Computed values

Task: estimate the r2SCAN+rVV10 with independent particles and G0W0's gap, at long wavelengths result for Ag2In2GeS6 (Cc) (gap: G0W0, wavelength: 589, thickness: 500).
Answer: index of refraction n(λ → ∞) at the independent-particle level 2.42 and zero-frequency birefringence at the independent-particle level 0.040

Task: estimate the r2SCAN+U with independent particles and HSE06's gap, at long wavelengths result for MnTi(BO3)2 (R-3) (gap: HSE06, wavelength: 589, thickness: 500).
Answer: index of refraction n(λ → ∞) at the independent-particle level 2.02 and zero-frequency birefringence at the independent-particle level 0.072

Task: estimate the r2SCAN+rVV10 with independent particles and HSE06's gap, at long wavelengths result for ZrSnS3 (Pnma, No. 62) (gap: HSE06, wavelength: 589, thickness: 500).
Answer: index of refraction n(λ → ∞) at the independent-particle level 2.96 and zero-frequency birefringence at the independent-particle level 0.058

Task: estimate the r2SCAN with independent particles and HSE06's gap, at long wavelengths result for Ba3SiO3 (I-42m) (gap: HSE06, wavelength: 808, thickness: 500).
Answer: index of refraction n(λ → ∞) at the independent-particle level 2.73 and zero-frequency birefringence at the independent-particle level 0.238

Q: What does PBE with independent particles and HSE06's gap, at long wavelengths give for ErS2 (P2_1/c, No. 14) (gap: HSE06, wavelength: 589, thickness: 500)?
A: The index of refraction n(λ → ∞) at the independent-particle level is 3.03 and the zero-frequency birefringence at the independent-particle level is 0.522.

Q: What does r2SCAN with independent particles and G0W0's gap, at long wavelengths give for Cs2Cd3Nb2S9 (P1) (gap: G0W0, wavelength: 589, thickness: 500)?
A: The index of refraction n(λ → ∞) at the independent-particle level is 2.11 and the zero-frequency birefringence at the independent-particle level is 0.039.

Task: estimate the r2SCAN+U with independent particles and HSE06's gap, at long wavelengths result for FeScF6 (R-3, No. 148) (gap: HSE06, wavelength: 589, thickness: 500).
Answer: index of refraction n(λ → ∞) at the independent-particle level 1.50 and zero-frequency birefringence at the independent-particle level 0.004

Q: What does r2SCAN+rVV10 with independent particles and G0W0's gap, at long wavelengths give for K4SeS2 (R-3m) (gap: G0W0, wavelength: 589, thickness: 500)?
A: The index of refraction n(λ → ∞) at the independent-particle level is 1.93 and the zero-frequency birefringence at the independent-particle level is 0.569.

Q: What does r2SCAN with independent particles and HSE06's gap, at long wavelengths give for beryllium carbonate (Ama2, No. 40) (gap: HSE06, wavelength: 589, thickness: 500)?
A: The index of refraction n(λ → ∞) at the independent-particle level is 1.55 and the zero-frequency birefringence at the independent-particle level is 0.137.

Q: What does r2SCAN with independent particles and HSE06's gap, at long wavelengths give for K2Cu2TiSe4 (P222, No. 16) (gap: HSE06, wavelength: 589, thickness: 500)?
A: The index of refraction n(λ → ∞) at the independent-particle level is 2.46 and the zero-frequency birefringence at the independent-particle level is 0.272.

Q: What does r2SCAN with independent particles and G0W0's gap, at long wavelengths give for ZrCuSiAs-type LaZnAsO (gap: G0W0, wavelength: 808, thickness: 500)?
A: The index of refraction n(λ → ∞) at the independent-particle level is 2.87 and the zero-frequency birefringence at the independent-particle level is 0.169.

Q: What does r2SCAN with independent particles and HSE06's gap, at long wavelengths give for CsMgIrF6 (Imma, No. 74) (gap: HSE06, wavelength: 589, thickness: 500)?
A: The index of refraction n(λ → ∞) at the independent-particle level is 1.57 and the zero-frequency birefringence at the independent-particle level is 0.062.

Task: estimate the r2SCAN+U+rVV10 with independent particles and r2SCAN+U+rVV10's gap, at long wavelengths result for SrCaFe2O4 (I-42m) (gap: own, wavelength: 589, thickness: 500).
Answer: index of refraction n(λ → ∞) at the independent-particle level 2.21 and zero-frequency birefringence at the independent-particle level 0.179

Q: What does r2SCAN+rVV10 with independent particles and HSE06's gap, at long wavelengths give for PtSnI6 (R3, No. 146) (gap: HSE06, wavelength: 589, thickness: 500)?
A: The index of refraction n(λ → ∞) at the independent-particle level is 3.03 and the zero-frequency birefringence at the independent-particle level is 0.068.

Q: What does r2SCAN with independent particles and HSE06's gap, at long wavelengths give for HgO (P42/ncm) (gap: HSE06, wavelength: 589, thickness: 500)?
A: The index of refraction n(λ → ∞) at the independent-particle level is 2.25 and the zero-frequency birefringence at the independent-particle level is 0.016.
Experiment gives HgO (Pnma) a refractive index of 2.5 (293 K). Experiment gives HgO (montroydite, Pnma) a size of the birefringence of 0.28 (at 671 nm, greatest minus least index, Li light).

Q: What does r2SCAN with independent particles and G0W0's gap, at long wavelengths give for Cs2NaInH6 (R-3m) (gap: G0W0, wavelength: 589, thickness: 500)?
A: The index of refraction n(λ → ∞) at the independent-particle level is 1.78 and the zero-frequency birefringence at the independent-particle level is 0.003.

Task: estimate the r2SCAN+rVV10 with independent particles and HSE06's gap, at long wavelengths result for Lu3H2O3F (P42mc) (gap: HSE06, wavelength: 589, thickness: 500).
Answer: index of refraction n(λ → ∞) at the independent-particle level 1.99 and zero-frequency birefringence at the independent-particle level 0.011

Q: What does r2SCAN with independent particles and HSE06's gap, at long wavelengths give for Li3AuS2 (P4_2/mcm, No. 132) (gap: HSE06, wavelength: 1550, thickness: 500)?
A: The index of refraction n(λ → ∞) at the independent-particle level is 2.25 and the zero-frequency birefringence at the independent-particle level is 0.001.

Q: What does r2SCAN with independent particles and HSE06's gap, at long wavelengths give for Na2Si2S5 (Cmcm) (gap: HSE06, wavelength: 589, thickness: 500)?
A: The index of refraction n(λ → ∞) at the independent-particle level is 2.04 and the zero-frequency birefringence at the independent-particle level is 0.024.

Q: What does r2SCAN with independent particles and HSE06's gap, at long wavelengths give for cristobalite-like boron phosphate (gap: HSE06, wavelength: 589, thickness: 500)?
A: The index of refraction n(λ → ∞) at the independent-particle level is 1.58 and the zero-frequency birefringence at the independent-particle level is 0.012.
In the lab, it shows a refractive index of 1.597 (high-cristobalite type, at 589 nm, mean index) and a size of the birefringence of 0.0052 (at 1014 nm).

Task: estimate the r2SCAN+rVV10 with independent particles and HSE06's gap, at long wavelengths result for Sr3Ga2P4 (C2/c, No. 15) (gap: HSE06, wavelength: 589, thickness: 500).
Answer: index of refraction n(λ → ∞) at the independent-particle level 2.87 and zero-frequency birefringence at the independent-particle level 0.171

Q: What does r2SCAN+rVV10 with independent particles and HSE06's gap, at long wavelengths give for RbCuThTe3 (Cmcm, No. 63) (gap: HSE06, wavelength: 589, thickness: 500)?
A: The index of refraction n(λ → ∞) at the independent-particle level is 2.68 and the zero-frequency birefringence at the independent-particle level is 0.272.

Q: What does r2SCAN with independent particles and HSE06's gap, at long wavelengths give for CaEu4Br4F6 (I4/mmm) (gap: HSE06, wavelength: 589, thickness: 500)?
A: The index of refraction n(λ → ∞) at the independent-particle level is 1.79 and the zero-frequency birefringence at the independent-particle level is 0.055.

Q: What does r2SCAN+rVV10 with independent particles and HSE06's gap, at long wavelengths give for K3Au(N3)2 (P-3m1, No. 164) (gap: HSE06, wavelength: 589, thickness: 500)?
A: The index of refraction n(λ → ∞) at the independent-particle level is 1.87 and the zero-frequency birefringence at the independent-particle level is 0.388.

Q: What does r2SCAN with independent particles and HSE06's gap, at long wavelengths give for zinc sulfate (I-4, No. 82) (gap: HSE06, wavelength: 589, thickness: 500)?
A: The index of refraction n(λ → ∞) at the independent-particle level is 1.53 and the zero-frequency birefringence at the independent-particle level is 0.009.
In the lab, ZnSO4 (zincosite) shows a refractive index of 1.669 (at 589 nm).

Q: What does r2SCAN with independent particles and HSE06's gap, at long wavelengths give for Lu2TiO5 (C2/m, No. 12) (gap: HSE06, wavelength: 589, thickness: 500)?
A: The index of refraction n(λ → ∞) at the independent-particle level is 2.07 and the zero-frequency birefringence at the independent-particle level is 0.040.

Task: estimate the r2SCAN with independent particles and HSE06's gap, at long wavelengths result for PdGeF8 (C2) (gap: HSE06, wavelength: 589, thickness: 500).
Answer: index of refraction n(λ → ∞) at the independent-particle level 1.72 and zero-frequency birefringence at the independent-particle level 0.043

Q: What does r2SCAN+D4 with independent particles and HSE06's gap, at long wavelengths give for Au4BrCl3 (Pmm2, No. 25) (gap: HSE06, wavelength: 589, thickness: 500)?
A: The index of refraction n(λ → ∞) at the independent-particle level is 2.26 and the zero-frequency birefringence at the independent-particle level is 0.171.

Task: estimate the r2SCAN with independent particles and HSE06's gap, at long wavelengths result for RbLaO2 (R-3m, No. 166) (gap: HSE06, wavelength: 589, thickness: 500).
Answer: index of refraction n(λ → ∞) at the independent-particle level 1.85 and zero-frequency birefringence at the independent-particle level 0.081

Q: What does r2SCAN+rVV10 with independent particles and HSE06's gap, at long wavelengths give for Tl2AgAsS4 (I-42m, No. 121) (gap: HSE06, wavelength: 589, thickness: 500)?
A: The index of refraction n(λ → ∞) at the independent-particle level is 2.77 and the zero-frequency birefringence at the independent-particle level is 0.163.

Q: What does r2SCAN with independent particles and HSE06's gap, at long wavelengths give for KSc2InSe4 (P2/m, No. 10) (gap: HSE06, wavelength: 589, thickness: 500)?
A: The index of refraction n(λ → ∞) at the independent-particle level is 2.82 and the zero-frequency birefringence at the independent-particle level is 0.081.

Q: What does r2SCAN+rVV10 with independent particles and HSE06's gap, at long wavelengths give for HeAlF3 (Pm-3m, No. 221) (gap: HSE06, wavelength: 157, thickness: 500)?
A: The index of refraction n(λ → ∞) at the independent-particle level is 1.36 and the zero-frequency birefringence at the independent-particle level is 0.000.